GGA-PBEsol gives the (11-20) surface plane of ruthenium nickel germanide RuNiGe₄ (space group R-3m) (d_slab = 8.1 Å) an average nearest-neighbor distance of 2.432 Å, a distance between the top and bottom atomic planes of the slab of 6.175 Å and a minimum atomic pair distance r_min of 2.377 Å.
PBE+D3(BJ) gives a sheet of 2H-S₂Ta (N = 2 layers) an average nearest-neighbor distance of 2.469 Å, a vertical height h between the lowest and highest atoms of 9.029 Å and an average layer-to-layer distance of 5.884 Å.
GGA-PBEsol predicts that the (100) surface plane of intermetallic CoFe (space group Cmmm) (d_slab = 5.6 Å) has an average nearest-neighbor distance of 2.335 Å, a distance between the top and bottom atomic planes of the slab of 4.130 Å and a minimum atomic pair distance r_min of 2.325 Å.
PBE+D3(BJ) gives a sheet of BiInSb₂Te₆ (space group Cm) (N = 2 layers) an average nearest-neighbor distance of 2.998 Å, a vertical height h between the lowest and highest atoms of 17.43 Å and an average layer-to-layer distance of 10.01 Å.
GGA-PBEsol predicts that the (100) surface plane of CNZr₄ (space group Cmmm) (d_slab = 7.6 Å) has an average nearest-neighbor distance of 2.239 Å, a distance between the top and bottom atomic planes of the slab of 6.527 Å and a minimum atomic pair distance r_min of 2.182 Å.
GGA-PBEsol predicts that the (001) surface plane of La₂O₆S (space group C2/c) (d_slab = 7.9 Å) has an average nearest-neighbor distance of 1.830 Å, a distance between the top and bottom atomic planes of the slab of 6.470 Å and a minimum atomic pair distance r_min of 1.475 Å.
GGA-PBE gives the (110) surface plane of chalcopyrite BeN₂Si (space group I-42d) (d_slab = 8.6 Å) an average nearest-neighbor distance of 1.711 Å, a distance between the top and bottom atomic planes of the slab of 7.326 Å and a minimum atomic pair distance r_min of 1.616 Å.
GGA-PBEsol predicts that the (001) surface plane of manganese cobalt oxide Mn₂CoO₃ (space group Immm) (d_slab = 17.8 Å) has an average nearest-neighbor distance of 2.092 Å, a distance between the top and bottom atomic planes of the slab of 16.30 Å and a minimum atomic pair distance r_min of 2.014 Å.
GGA-PBEsol gives the (110) surface plane of intermetallic TiTaRu₂ (space group P4/mmm) (d_slab = 8.7 Å) an average nearest-neighbor distance of 2.605 Å, a distance between the top and bottom atomic planes of the slab of 6.690 Å and a minimum atomic pair distance r_min of 2.531 Å.
GGA-PBE gives the (11-20) surface plane of gallium tantalum carbide GaTaC₂ (space group R3m) (d_slab = 8.6 Å) an average nearest-neighbor distance of 2.005 Å, a distance between the top and bottom atomic planes of the slab of 6.963 Å and a minimum atomic pair distance r_min of 1.936 Å.
GGA-PBEsol predicts that the (110) surface of PdNiGeSi (space group Pmm2) (4.6 Å film) has an average nearest-neighbor distance of 2.408 Å, a distance between the top and bottom atomic planes of the slab of 2.554 Å and a minimum atomic pair distance r_min of 2.362 Å.
GGA-PBEsol predicts that the (010) surface plane of ordered MgSe₀.₇₅Te₀.₂₅ (space group Cm) (d_slab = 8.6 Å) has an average nearest-neighbor distance of 2.548 Å, a distance between the top and bottom atomic planes of the slab of 7.422 Å and a minimum atomic pair distance r_min of 2.488 Å.